Formula, Case, Theory, Remark, Result
AlN, "pair made of carbon on the nitrogen site and an aluminum vacancy, charge -2", DFT-r2SCAN, "such values missed their lab check, which had only other elements", "Al 2p binding-energy shift from the defect-free crystal in the initial-state approximation (average of 3 atoms 2.3 Å from the defect center) -1.13 eV; Al 2p binding-energy shift from the defect-free crystal in the initial-state approximation (average of 5 atoms 3.3 Å from the defect center) -1.32 eV; Al 2p binding-energy shift from the defect-free crystal in the initial-state approximation (average of 2 atoms 3.8 Å from the defect center) -1.17 eV; initial-state Al 2p core-level binding-energy shift relative to the perfect crystal (single atom 3.9 Å from the defect center, lower value of the 2 inequivalent sites at that distance) -1.18 eV; initial-state chemical shift of the aluminum 2p binding energy, referenced to the perfect lattice, for the atom with the higher value of 2 distinct kinds lying 3.9 Å from the centre of the defect -0.52 eV"
"IrF₆ + CH₃CH₂I + H₂ thermal ALD of Ir on an Ir(111) substrate, reactants dosed in the order listed", "doses: 10 Pa for 2 s then 100 Pa for 10 s then 100 Pa for 10 s, with 5 s purges", a mean-field microkinetic model on r²SCAN+rVV10//rev-vdW-DF2 (worse than guessing on published processes), "this model missed its lab check; no growth of Ir; that may be false, as this functional puts deposition too far uphill", net Ir deposition per ALD cycle at 100 °C 0.00 atoms/nm²; net Ir deposition per ALD cycle at 200 °C 0.00 atoms/nm²; net Ir deposition per ALD cycle at 300 °C 0.00 atoms/nm²; net Ir deposition per ALD cycle at 400 °C 0.00 atoms/nm²
a-InGaZnO₄ at a low density of 5.24 g/cm³, "Ga atom (with a share of the trapped electrons; neighbours O at 1.87, 1.91 and 1.98 Å; nearest metal In at 2.70 Å; 1.52 Å from the defect) at an O vacancy (charge 0; the missing O was bonded to 1 In, 1 Ga and 1 Zn; nearest metals Ga at 1.5 Å, In at 1.9 Å, Zn at 3.0 Å, Zn at 3.4 Å and Zn at 3.7 Å)", HSE06 ΔSCF on r²SCAN geometries, not checked against measurements; a learned potential made the glass, Ga 2p core-level binding energy shift relative to the Ga average in the defect-free film -0.09 eV
"Si0.5Ge0.5(100)-(2×1), with one H on each dimer atom", "reaction Ge2H6 → GeH3* + GeH3* (opening one of the surface's Si-Ge bonds), 1.22 nm² cell", rev-vdW-DF2//r²SCAN+rVV10, not checked against measurements; one random arrangement of the alloy, E(adsorbed products) − E(separated reactants) 1.14 eV
Al incorporated on the Si sublattice where Si-terminated CoSi₂(111) meets Ru(0001) in a coincidence lattice, "substituting on the most open Si site, one solute atom per 0.86 nm², matched at 7:13 surface cells, rotated by 5.2°, Ru strained by 2% and 2%", DFT-r2SCAN, "not checked against measurements; an idealized interface, with no sites tried inside the Ru", E_seg relative to a substitutional site in bulk CoSi₂ (negative if bound) -0.32 eV
a single Cu adatom on bare GaAs(110), -, r²SCAN+rVV10, -, "d_min(adatom–Ga) at the saddle point of the lowest-energy hopping path 2.38 angstrom; height above the topmost atom of the clean surface at the saddle point of the lowest-barrier hop -0.07 angstrom; Bader charge at the transition state of the lowest-barrier hop 0.20 e; absolute value of the Hirshfeld-projected spin moment on the adatom, easiest-hop TS 0.15 μ_B"
"amorphous multicomponent oxide with In, Ga and Zn cations in a mole ratio of 2:1:1", "Ga atom (neighbours O at 1.83, 1.84 and 1.88 Å; nearest metal Zn at 2.89 Å; 1.74 Å from the defect) at an O vacancy (charge +1; the missing O was bonded to 1 In, 1 Ga and 1 Zn; nearest metals Ga at 1.7 Å, In at 1.9 Å, Zn at 2.0 Å, Ga at 3.2 Å and Zn at 3.5 Å)", HSE06 on r²SCAN geometries, a learned potential made the glass; this form is never the stable one in HSE06, site-projected s spin magnetisation (PAW sphere) 0.039 electrons; α minus β p-electron population in the atom's PAW sphere 0.057 electrons; net spin of d character in the atom's projector augmented-wave sphere 0.013 electrons
pseudomorphic Rh overlayer on Ni(100), -, RPBE, the same calculation in r2SCAN+rVV10 missed its lab check on wetting; the program warned about an electronic state, "energy per atom to add ML 1, referenced to strain-free bulk metal (negative if wetting) 0.20 eV; differential formation energy per atom of monolayer 2 (reference: unstrained bulk metal) 0.36 eV; areal energy cost of depositing the first monolayer from the bulk metal (negative if favorable) 0.50 J/m²; −E_ads per atom for the first monolayer, relative to free atoms (positive = bound) 4.79 eV; energy per atom to bury the first monolayer beneath the top substrate layer 0.09 eV"